Compound; Symmetry; System; lab value; Theory; Remark; Result
AlInP2; P-4m2, No. 115; Pb_In, Pb doping level: 12.5%; Al0.5In0.5P (alloy, F-43m): smallest direct gap = 2.61 eV (film, 6e+17 carriers per cm³, p-type cladding layer in laser structure, photoreflectance); DFT-LDA; doubtful: the moment doesn't fit the electron count, so bands are partly filled on this k-mesh; "calculated widest DOS gap near the Fermi level EF 0.638 eV; calculated occupied-unoccupied gap 0.000 eV"
Ta5V3Mo4Os4; P-43m; -; -; SevenNet-l3i5 (machine-learned potential); -; bulk elastic modulus 236 GPa
tetragonal scheelite bismuth vanadium tetraoxide; -; Zn_Bi, 1/4 substitution; -; WC; -; "calculated widest DOS gap near the Fermi level EF 1.936 eV; calculated occupied-unoccupied gap 0.000 eV"
AuCaAs; -; (11-20)-oriented slab, slab thickness of about 11 Å, indexed in the ordered cell, As atoms nearest the surface replaced with Sb; -; HSE06 hybrid DFT; doubtful; E_vac − EF 3.78 eV
Pb3Pd2NiLu3; P-6, No. 174; -; -; HSE06 hybrid DFT; -; calculated E_gap 0.00 eV
Ta8Ge5; R-3m, No. 166; -; -; BEEF-vdW; -; DOS near EF (about ±0.4 eV) 0.597 states/eV per atom
InKH; R-3m, No. 166; (11-20) facet, 5.1 Å thick; -; HSE06 hybrid DFT; -; electron affinity χ 2.04 eV
Ag5NiIr; Cm, No. 8; -; -; r2SCAN meta-GGA; -; cell volume per atom 15.8 Å3/atom
TaTi3; Imm2, No. 44; -; -; PET-OMAD-S (machine-learned potential); doubtful: it relaxed to a cell whose proportions differ from the given one's by over 8%; formation energy per atom 0.05 eV per atom
Cd3ZnTe4; P1, No. 1; -; -; SOGGA; doubtful: it includes the strain energy of another functional's geometry; mixing enthalpy with respect to I4/m ZnTe and I4/m CdTe 5.926 meV atom⁻¹
Pd12Sr; Immm, No. 71; neutral V_Pd (site 1 of 3), 26-atom supercell; -; DFT (PBEsol); -; DOS near EF (about ±0.4 eV) 1.409 states/eV per atom
Hf2Zr2C3; P-1; (001) surface, 5.6 Å film; -; DFT (PBEsol); -; surface formation energy 2.21 J m-2